{"compound": "bare α-quartz SiO2(0001), closed by siloxane bridges", "system": "reaction WF6 → WF5* + F* (dissociative adsorption), 1.44 nm² cell", "method": "r²SCAN+rVV10", "remark": "one edge is a state of the slab's back", "E_HOMO − E_vac of the slab before the reaction step [eV]": -8.78, "pre-reaction slab LUMO (vs. vacuum) [eV]": -2.26}
{"compound": "hydroxylated m-HfO2(-111) with 2.3 terminal and 2.3 bridging OH per nm²", "system": "reaction O-AlMe2* + H2O → O-AlMe(OH)* + CH4 (co-reactant's ligand exchange; following O-H* + AlMe3 → O-AlMe2* + CH4; the grafted Al is bonded to one O and one OH of the surface), calculated in a cell of 1.31 square nanometers", "method": "r²SCAN+rVV10", "E_HOMO − E_vac of the slab before the reaction step [eV]": -6.57, "pre-reaction slab LUMO (vs. vacuum) [eV]": -2.20, "surface-normal dipole of the simulation cell at the TS minus that of the surface before reaction (positive outwards) [e Å]": 0.26}